Calculated properties

At the r2SCAN's bands and phonons, by Fröhlich's formula level, hexagonal delafossite YCuO2 shows a larger of the electron and hole Fröhlich coupling constants, using r2SCAN phonons of 3.9.
At the r2SCAN's bands and phonons, by Fröhlich's formula level, MgZn2S3 [Cmc21] shows a larger of the electron and hole Fröhlich coupling constants, using r2SCAN phonons of 1.5.
According to r2SCAN's bands and phonons, by Fröhlich's formula, BeTe [F-43m] has a larger of the electron and hole Fröhlich coupling constants, using r2SCAN phonons of 0.2.